strained Si(001)-2x1:H (+3.0% in-plane, negative for compression), neutral P atom on Si's site, 2.51 nm² surface cell; r2SCAN+rVV10; bond-averaged d(P–host) for P in the surface atomic layer: 2.36 Å; mean P–host bond length with P one atomic layer below the topmost layer: 2.35 Å; mean length of the P atom's bonds to the host (in the third atomic layer (between the dimer rows)): 2.41 Å; mean length of the P atom's bonds to the host (in the third atomic layer (under a dimer row)): 2.33 Å; mean length of the P atom's bonds to the host (in the fourth atomic layer (between the dimer rows)): 2.40 Å; mean length of the P atom's bonds to the host (in the fourth atomic layer (under a dimer row)): 2.34 Å
H-covered diamond(001)-2×1, neutral P atom on C's site, 1.01 nm² surface cell; r2SCAN+rVV10 (remark: a carrier lies partly on the slab's underside; includes a rearrangement of the surface); bond-averaged d(P–host) for P in the surface atomic layer: 1.88 Å; mean length of the P atom's bonds to the host (in the top atomic layer, without that site's H): 1.86 Å
Ge(001)-(2×1):H, neutral P atom on Ge's site, 1.28 nm² surface cell; r2SCAN+rVV10; bond-averaged d(P–host) for P in the surface atomic layer: 2.40 Å; mean P–host bond length with P one atomic layer below the topmost layer: 2.40 Å; mean length of the P atom's bonds to the host (in the third atomic layer (between the dimer rows)): 2.45 Å; mean length of the P atom's bonds to the host (in the third atomic layer (under a dimer row)): 2.38 Å; mean length of the P atom's bonds to the host (in the fourth atomic layer (between the dimer rows)): 2.45 Å; mean length of the P atom's bonds to the host (in the fourth atomic layer (under a dimer row)): 2.40 Å
H-terminated 4H-SiC(0001), neutral P atom on C's site, 0.98 nm² supercell; r2SCAN+rVV10 (remark: a state is metallic, and so sensitive to the k-mesh); mean length of the P atom's bonds to the host (in the second atomic layer): 2.19 Å; mean length of the P atom's bonds to the host (in the fourth atomic layer): 2.15 Å; mean length of the P atom's bonds to the host (in the sixth atomic layer): 2.15 Å
(2×2) reconstruction of clean GaAs(111)A, neutral P atom on As's site, 1.66 nm² surface cell; r2SCAN+rVV10; mean length of the P atom's bonds to the host (in the second atomic layer (a fourfold site)): 2.41 Å; mean length of the P atom's bonds to the host (in the second atomic layer (a threefold site)): 2.33 Å; mean length of the P atom's bonds to the host (in the fourth atomic layer): 2.38 Å; d_avg of the P–host bonds with P in atomic layer 6: 2.37 Å